DFT results

Task: estimate the r2SCAN result for the nearest metal to an H on metal at an O vacancy holding one H (charge +1) in amorphous InGaZnO4 of low density (4.75 g/cm³) (remark: such values missed their lab check; a learned potential made the glass; some sites include a lasting rearrangement of the glass).
Answer: mean absolute ⁷¹Ga quadrupolar coupling constant C_Q over 13 sites where that atom is Ga 16.6 MHz, smallest absolute ⁷¹Ga NQCC (C_Q) across 13 sites where that atom is Ga 8.2 MHz, largest magnitude of the ⁷¹Ga quadrupole coupling constant C_Q over 13 sites where the metal is Ga 22.1 MHz and standard deviation (1σ) of the magnitude of the ⁷¹Ga quadrupolar coupling constant C_Q over 13 sites where that atom is Ga 4.0 MHz

Q: What does r2SCAN give for the nearest metal to an H on metal at an O vacancy holding one H (charge +1) in amorphous In-Ga-Zn oxide (In:Ga:Zn = 3:2:1) (remark: such values missed their lab check; a learned potential made the glass; some sites include a lasting rearrangement of the glass)?
A: The mean absolute ⁷¹Ga quadrupolar coupling constant C_Q over 13 sites where that atom is Ga is 17.3 MHz, the smallest absolute ⁷¹Ga NQCC (C_Q) across 13 sites where that atom is Ga is 9.1 MHz, the largest magnitude of the ⁷¹Ga quadrupole coupling constant C_Q over 13 sites where the metal is Ga is 29.4 MHz, the standard deviation (1σ) of the magnitude of the ⁷¹Ga quadrupolar coupling constant C_Q over 13 sites where that atom is Ga is 6.6 MHz, the mean magnitude of the ⁷¹Ga quadrupole coupling constant C_Q over the 7 sites bonded to 3 O and 1 H is 19.7 MHz and the mean magnitude of the ⁷¹Ga quadrupole coupling constant C_Q over the 6 sites bonded to 4 O and 1 H is 14.5 MHz.

Q: What does r2SCAN give for a metal with a share of the trapped electrons at an O vacancy holding one H (charge -1; with two electrons trapped on metals) in a-In-Ga-O (cation ratio In:Ga = 1:5) (remark: such values missed their lab check; a learned potential made the glass; some sites may ionize in a larger cell; some sites aren't minima in HSE06; some sites include a lasting rearrangement of the glass; most sites are probably less stable than at charge +1)?
A: The mean absolute ⁷¹Ga quadrupolar coupling constant C_Q over 42 sites where that atom is Ga is 21.9 MHz, the smallest absolute ⁷¹Ga NQCC (C_Q) across 42 sites where that atom is Ga is 6.2 MHz, the largest magnitude of the ⁷¹Ga quadrupole coupling constant C_Q over 42 sites where the metal is Ga is 41.8 MHz, the standard deviation (1σ) of the magnitude of the ⁷¹Ga quadrupolar coupling constant C_Q over 42 sites where that atom is Ga is 6.4 MHz, the ⁷¹Ga mean absolute C_Q over 25 sites bonded to 3 O is 23.0 MHz and the mean magnitude of the ⁷¹Ga quadrupole coupling constant C_Q over the 9 sites bonded to 3 O and 1 H is 21.6 MHz.

Task: estimate the HSE06 on r²SCAN geometries result for the metal atom (of those within 4 Å) whose 1s level changes most at interstitial H (charge +1) in a-InGaZnO (In:Ga:Zn = 4:1:1) (remark: such values missed their lab check; a learned potential made the glass; some sites aren't minima in HSE06; some sites include a lasting rearrangement of the glass).
Answer: mean absolute ⁷¹Ga quadrupolar coupling constant C_Q over 4 sites where that atom is Ga 23.1 MHz, smallest absolute ⁷¹Ga NQCC (C_Q) across 4 sites where that atom is Ga 18.1 MHz, largest magnitude of the ⁷¹Ga quadrupole coupling constant C_Q over 4 sites where the metal is Ga 28.5 MHz and standard deviation (1σ) of the magnitude of the ⁷¹Ga quadrupolar coupling constant C_Q over 4 sites where that atom is Ga 4.5 MHz

Task: estimate the r2SCAN result for a metal with a share of the trapped electrons at an O vacancy (charge 0) in a-InGaZnO (In:Ga:Zn = 1:1:2) (remark: such values missed their lab check; a learned potential made the glass; some sites include a lasting rearrangement of the glass).
Answer: mean absolute ⁷¹Ga quadrupolar coupling constant C_Q over 22 sites where that atom is Ga 18.6 MHz, smallest absolute ⁷¹Ga NQCC (C_Q) across 22 sites where that atom is Ga 7.0 MHz, largest magnitude of the ⁷¹Ga quadrupole coupling constant C_Q over 22 sites where the metal is Ga 53.8 MHz and standard deviation (1σ) of the magnitude of the ⁷¹Ga quadrupolar coupling constant C_Q over 22 sites where that atom is Ga 9.6 MHz

Task: estimate the HSE06 on r²SCAN geometries result for a metal with a share of the trapped electrons at interstitial H (charge -1; with two electrons trapped on metals) in a-InGaZnO (In:Ga:Zn = 3:1:1) (remark: such values missed their lab check; a learned potential made the glass; most sites may ionize in a larger cell; most sites include a lasting rearrangement of the glass; most sites are probably less stable than at charge +1).
Answer: mean absolute ⁷¹Ga quadrupolar coupling constant C_Q over 9 sites where that atom is Ga 23.3 MHz, smallest absolute ⁷¹Ga NQCC (C_Q) across 9 sites where that atom is Ga 11.5 MHz, largest magnitude of the ⁷¹Ga quadrupole coupling constant C_Q over 9 sites where the metal is Ga 40.8 MHz and standard deviation (1σ) of the magnitude of the ⁷¹Ga quadrupolar coupling constant C_Q over 9 sites where that atom is Ga 10.3 MHz